{"compound": "Ba5Ta2O9(O2)", "space_group": "C2/c, no. 15", "method": "HSE06", "ε_inf": 3.72, "refr. index": 1.93, "birefringence": 0.036, "optical reflectivity at photon energies below Eg": 0.101, "electronic part of the polarisability (αel) [Å³ per formula unit]": 33.2}
{"compound": "V2SiO4", "space_group": "Pnma", "method": "r2SCAN+U and HSE06", "ε_inf": 3.54, "ionic permittivity": 2.69, "refr. index": 1.88, "birefringence": 0.045, "optical reflectivity at photon energies below Eg": 0.094, "electronic part of the polarisability (αel) [Å³ per formula unit]": 8.48}
{"compound": "NH4Fe(HPO3)2", "space_group": "P6_3mc, no. 186", "method": "HSE06", "ε_inf": 2.83, "refr. index": 1.68, "birefringence": 0.144, "optical reflectivity at photon energies below Eg": 0.065, "electronic part of the polarisability (αel) [Å³ per formula unit]": 14.1}
{"compound": "BaAgSb", "space_group": "P6_3/mmc, no. 194", "method": "r2SCAN and r2SCAN+rVV10", "ε_inf": 12.5, "ionic permittivity": 7.16, "refr. index": 3.54, "birefringence": 0.819, "optical reflectivity at photon energies below Eg": 0.313, "electronic part of the polarisability (αel) [Å³ per formula unit]": 17.7}
{"compound": "Mn(NO3)2", "space_group": "Pa-3", "method": "HSE06", "ε_inf": 2.53, "refr. index": 1.59, "birefringence": 0.000, "optical reflectivity at photon energies below Eg": 0.052, "electronic part of the polarisability (αel) [Å³ per formula unit]": 9.08}
{"compound": "Cd4OF6", "space_group": "P4_2/nmc, no. 137", "method": "r2SCAN", "ε_inf": 2.91, "ionic permittivity": 5.54, "refr. index": 1.70, "birefringence": 0.018, "optical reflectivity at photon energies below Eg": 0.068, "electronic part of the polarisability (αel) [Å³ per formula unit]": 14.1}
{"compound": "rhombohedral BTO", "space_group": "R3m, no. 160", "observed": "BaTiO3 (P4mm): electronic permittivity = 5.4; BaTiO3 (perovskite, P4mm): refractive index = 2.4; BaTiO3 (tetragonal, P4mm): size of the birefringence = 0.072 (single crystal, at 546.1 nm)", "method": "HSE06", "ε_inf": 4.85, "refr. index": 2.20, "birefringence": 0.101, "optical reflectivity at photon energies below Eg": 0.141, "electronic part of the polarisability (αel) [Å³ per formula unit]": 8.74}
{"compound": "BiMnS2Br", "space_group": "C2/m, no. 12", "method": "r2SCAN and PBEsol+U", "ε_inf": 8.46, "ionic permittivity": 21.7, "refr. index": 2.91, "birefringence": 0.427, "optical reflectivity at photon energies below Eg": 0.239, "electronic part of the polarisability (αel) [Å³ per formula unit]": 20.2}